Computed values

Calculations on the (110) surface of MnFe2PdNi2 (P4mm) (3.7 Å film) with HSE06 (remark: doubtful) yield a near-EF spin polarization of -9.09 %.